First-principles data

Q: What does PBE0-D3(BJ)/SMD//B3LYP-D4 give for Si(GeH3)2(OH)-GeH3 + NH4⁺/F⁻ (aqueous Si–Ge cleavage, SiGe cluster model) (associative mechanism, 3 additional explicit waters, preformed etchant complex at 1 mol/L) (remark: this method missed its lab check; the change with temperature is unreliable; ωB97M-V's barriers for Ge and SiGe are far above those from measured etch rates)?
A: The decadic logarithm of the Eyring–Polanyi rate per bond in s⁻¹ at 80 °C with the pre-formed etchant complex at 1 mol dm⁻³ is 3.7.

Q: What does HSE06+D3(BJ) give for a near-interface hydrogen interstitial in a-Al2O3/ML-MoS2 (5.7 Å into the amorphous Al2O3 from interface 2, bonded to 1 O at charge +1, bonded to 2 Al at charge -1, Fermi level at the VBM of monolayer MoS2, against H2 molecules) (remark: one site in one model; not checked against measurements)?
A: The formation energy (q = 0) is 2.23 eV and the formation energy (q = -1) is 2.56 eV.

Q: What does ωB97X-D3(BJ) give for the gas-phase ligand exchange MoHCp(CO)3 + SiH2Cl2 → MoCpCl(CO)3 + SiH3Cl?
A: The ΔS of reaction at 1 bar and 298 K is -6.2 J/(mol K) and the zero-point energy difference (products minus reactants) is -0.5 kJ mol⁻¹.

Q: What does rev-vdW-DF2 give for CHCHCCHCHCHCO* → CHCHCCHCHCHC* + O* on Rh(100)?
A: The C-O bond length in the transition state (breaking bond) is 2.22 Å, the rigid-slab imaginary frequency at the first-order saddle point, given as a positive number is 252 1/cm, the Q_ads^TS (Bader, net) is -1.24 e and the ZPE difference between transition state and initial state is -0.06 eV.

Q: What does HSE give for the indium-indium pair (In_Si–In_Si) in diamond cubic Si (space group Fd-3m, cubic) (lowest-energy structure taken separately for each charge)?
A: The relaxation volume of the defect with charge 0 is 23.1 Å³, the formation energy sensitivity to equibiaxial tensile strain in the (001) plane for the defect with charge 0, ∂E_form/∂ε is -177 meV/%, the minimum ∂E_form/∂ε over orientations, uniaxial tension along [110] with lateral relaxation, charge state 0 is -137 meV/% and the strain derivative of the defect formation energy for uniaxial stress along [110] (tensile strain positive), charge state 0, maximum over defect orientations is -29 meV/%.

Task: estimate the r²SCAN result for an additional O atom in a-Hf41Si11N48 (single supercell, most stable site, Hf neighbour distances 2.13, 2.18, 2.21, 2.34, 2.35 Å) (remark: a learned potential made the glass).
Answer: Bader charge on O -1.35 e, estimated partial volume per O atom 6.4 Å³ and Δr_max over all host atoms (found for N) 0.94 Å

Q: What does r2SCAN+rVV10 give for the Ta(110)/wz-ZnO(0001)/Ta(110) heterostructure under short-circuit conditions (8 cation planes thick, bcc Ta strained to fit the film, single domain, planes counted from the interface that the polarization points away from) (remark: not checked against measurements; an electrode reconstructed; an interface reacted)?
A: The N(EF) in cation plane 7 is 0.042 per eV per cation and the N(EF) in cation plane 8 is 0.12 per eV per cation.

Task: estimate the RPBE result for Zr diffusion along the Σ7 (21-30)[0001] symmetric tilt grain boundary in hcp Ru (remark: the same calculation in r2SCAN missed its lab check).
Answer: segregation energy from the Ru lattice interior, most stable bulk site as reference (negative = stable segregation) -2.02 eV

Task: estimate the B2GP-PLYP-D3(BJ)//ωB97X-D3(BJ) result for gaseous Cu(nacnac)(CNMe) (name: (N,N'-dimethyl-2,4-pentanediiminato)(methyl isocyanide)copper) (remark: not checked against measurements; the ion is at best metastable; a dipole-bound anion wouldn't show in this basis).
Answer: adiabatic electron affinity EA_ad -0.32 eV

Q: What does RPBE//rev-vdW-DF2 give for Al(iPr-amd)I adsorbed on Al/Cu-terminated η2-CuAl(001) (axes b < c < a) (iPr-amd: N,N'-diisopropylacetamidinate) (remark: the same calculation in rev-vdW-DF2 missed its lab check)?
A: The formation energy w.r.t. Al(s) + CH4(g) + NH3(g) + HI(g) + H2(g) is 6.64 eV.

Task: estimate the PBE0-D3(BJ)//ωB97X-D3(BJ) result for the product complex (PC) for the ligand exchange W(CH3)Cl4(g) + Al(CH3)3(g) → W(CH3)2Cl3(g) + Al(CH3)2Cl(g) (total electron spin 1/2) (remark: not checked against measurements; strong spin-orbit coupling is left out).
Answer: enthalpy change from the free reactants at 298 K -129.5 kJ mol⁻¹

Task: estimate the HSE06 on r2SCAN geometries result for an O atom (bonded to 3 In; 3.25 Å from the defect) at interstitial H (charge +1; as a hydroxyl; nearest metals Ga at 2.5 Å, In at 2.6 Å, In at 2.8 Å, In at 3.1 Å and In at 3.3 Å) in amorphous In-Ga-Zn-O (In:Ga:Zn = 3:2:1) (remark: such values missed their lab check; a learned potential made the glass).
Answer: C_Q(¹⁷O) 6.06 MHz